{"compound": "wurtzite GaN", "space_group": "P63mc", "system": "C on Ga's site next to F on N's site", "method": "r²SCAN", "Eb for C(Ga)^• + F(N)^•• -> (C(Ga)-F(N))^••• (positive means attraction) [eV]": 1.08, "Eb for C(Ga)^• + F(N)^• -> (C(Ga)-F(N))^•• (positive means attraction) [eV]": 1.84}